* wurtzite aluminum nitride, (N_i + Si_Al) complex, charge -1, spin 1/2, about C1 symmetry, nucleus: Al with 4 N at 1.89 to 1.91 Å, 2.69 Å from the atom with the most spin: PBEsol on HSE06 geometries (remark: this charge is never the stable one) ²⁷Al nuclear quadrupole coupling constant (NQCC) -1.41 MHz, local spin population from Voronoi analysis 0.083 electrons
* initially unpassivated molybdenum (211) surface with bromine adsorbed to an areal density of 8.3 atoms/nm², reaction HBr(g) → Br(surface) + 1/2 H2(g), 0.97 nm² cell: r2SCAN+rVV10 (remark: this method missed its lab check; r2SCAN+rVV10's magnetism here may be an artefact) cumulative average reaction energy up to this coverage, starting from zero -2.40 eV
* Zr(NMe2)4 adsorbed on hydroxylated β-Ga2O3(010), with 5.8 terminal OH and 5.8 bridging OH per nm², coverage 0.73 per nm², intact: rev-vdW-DF2//r2SCAN+rVV10 (remark: not checked against measurements; at best metastable, as a reacted form is lower in r2SCAN+rVV10) adsorption energy, negative when adsorption is favourable -1.47 eV
* vacant O site near the interface of orthorhombic-phase Hf0.5Zr0.5O2(100) on amorphous SiO2, 0.3 Å into the orthorhombic Hf0.5Zr0.5O2 from interface 2, total charge 0, reaction: the O vacancy + H2 → 2 H on its cations: RPBE (remark: one path at one site in one model; may include a change elsewhere in the stack; not checked against measurements) initial-state energy relative to the isolated neutral site and gas-phase H2 0.17 eV, transition-state energy relative to the isolated neutral site and gas-phase H2 1.66 eV, FS energy referenced to the separated reactants, neutral site and gas-phase H2 0.47 eV
* Mn diffusion along the Σ5 (001) twist grain boundary in fcc Cu: DFT (r2SCAN) (remark: this method missed its lab check; may depend on the cell's width) segregation energy relative to the most stable site in bulk Cu (negative = favourable) -0.24 eV
* ruthenium (P63/mmc), brittle cleavage along a (0001) sheet of Ge solutes occupying Ru lattice sites, 3.95 Ge per nm² or 1 per 4 primitive cells of the plane, neutral cell, cut between atomic planes 2.13 Å apart: RPBE on rescaled r2SCAN geometries (remark: not checked against measurements; may be of another magnetic state) change in the work of rigid separation from the pure host value, per germanium atom -1.49 eV, maximum traction under rigid separation (estimated at the r2SCAN peak-traction opening) 29.6 GPa, relative shift of the maximum traction from the pure-crystal value, estimated at the opening of maximum traction in r2SCAN -15.1 %
* initially unpassivated, dimerized silicon (100) in the buckled p(2×2) structure, after adsorbing 3.4 iodine atoms per nm², reaction I(g) → I(surface), 1.18 nm² cell: HSE06//r2SCAN+rVV10 (remark: r2SCAN+rVV10 missed its lab check on metals) cumulative average reaction energy up to this coverage, starting from zero -2.86 eV
* periclase (magnesium oxide), (V_O + N_O) complex, in the lowest form on its migration path: DFT (r2SCAN) (remark: a rival form or path lies close; not checked against measurements) lowest diagonal component of the elastic dipole tensor in its principal axes, for charge state -1 and a Fermi level at the valence band edge (positive if it swells the crystal) 6.6 eV, intermediate principal component of the defect elastic dipole in charge state -1, Fermi energy at the valence-band maximum, positive for a defect that expands the host 7.4 eV, maximum eigenvalue of the elastic dipole tensor Pij for q = -1 and EF = E_VBM (positive = expansive) 7.5 eV
* amorphous In-Ga-Zn-O (In:Ga:Zn = 10:1:1), O atom (bonded to 2 In, 1 Ga and 1 Zn; 3.87 Å from the defect) at interstitial H (charge -1; as a hydroxyl; nearest metals In at 2.4 Å, In at 2.7 Å, In at 2.8 Å, Ga at 2.9 Å and In at 3.4 Å): LAK on r2SCAN geometries (remark: such values missed their lab check; a learned potential made the glass; the structure isn't a minimum in HSE06; it may ionize in a larger cell; metals trap two of the electrons, and in HSE06 such forms are almost never as stable as charge +1; includes a lasting rearrangement of the glass) oxygen-17 quadrupolar coupling C_Q -1.47 MHz
* monoclinic ZrO2 (P21/c), Cl on O's site next to La on Zr's site, in its lowest form at each charge: DD-r2SCAN (remark: not checked against measurements) acceptor ionization energy (0/−) 5.38 eV, rate of change with pressure of ET − EV for the (0/-1) level 23 meV/GPa, pressure dependence of the (0/-1) level depth below EC, d(EC − ET)/dP -21 meV/GPa
* BN (F-43m), Ti on B's site at the perfect screw dislocation, Burgers vector 1/2⟨110⟩, line along ⟨110⟩, lowest core structure found, one defect per 10.2 Å of line: dielectric-dependent r2SCAN hybrid on r2SCAN geometries (remark: the same calculation in r2SCAN missed its lab check in Si) defect–dislocation binding energy for q = +1, positive for attraction 2.36 eV
* HZO (Pc), (Ti_Hf + Al_Hf) complex, polar orthorhombic phase, Hf and Zr in alternate (001) planes, charge -2, spin 1/2, about C1 symmetry, nucleus: Zr with 7 O at 2.05 to 2.24 Å, 3.39 Å from the atom with the most spin: r2SCAN on HSE06 geometries (remark: hardly checked against measurements for such a metal; the isotropic part is numerically unsure by about 3 MHz; the isotropic part lacks core polarization; in a test radical the isotropic part was over 25% off the all-electron value) isotropic component of the ⁹¹Zr hyperfine tensor -8.16 MHz
* interstitial carbon near the 4H-SiC(1-100)/SiO2 interface, 6.2 Å into the 4H-SiC from interface 2, bonded to 1 C + 2 Si at charge +2, bonded to 4 Si at charge -2: hybrid DFT (HSE06) (remark: one site in one model; shallow levels aren't counted; the defect moves or rebonds away from this site; its depth differs with its charge) favoured charge state with the Fermi energy at the 4H-SiC VBM 2 e, stable charge state at the CBM of 4H-SiC -2 e
* InGaZnO4 (P2/m), Li on Zn's site next to Mg on Zn's site, Ga and Zn ordered in rows, charge +1, spin 1, about Cs symmetry, nucleus: In with 6 O at 2.15 to 2.26 Å, 3.1 Å from the atom with the most spin, mean of 2 alike: PBEsol on HSE06 geometries e²Qq/h of ¹¹⁵In 197 MHz, local spin population from Voronoi analysis -0.001 electrons
* amorphous In-Ga-Zn oxide (In:Ga:Zn = 5:1:3), Zn atom (bonded to 4 O; 2.86 Å from the defect) at an O vacancy (charge +2; the missing O was bonded to 2 In and 2 Zn; nearest metals In at 2.1 Å, Zn at 2.4 Å, In at 2.5 Å, Zn at 2.7 Å and Zn at 2.9 Å): DFT (r2SCAN) (remark: such values missed their lab check; a learned potential made the glass; includes a lasting rearrangement of the glass) ⁶⁷Zn C_Q 15.4 MHz, EFG asymmetry parameter η 0.23
* HfSSe/HfS2 heterobilayer (HfSSe on top, ordered Se-Hf-S from the bottom) under interlayer sliding from AbC AcB to AbC BaC stacking, sites lettered from the bottom, anions in capitals, strained to a common lattice: rev-vdW-DF2 (remark: not checked against measurements) lattice const. 3.645 Å, Δ(V_vac,top − V_vac,bottom) -126.6 mV, switchable 2D sheet polarization (half the size of the change in dipole per area normal to the plane) 0.560 pC/m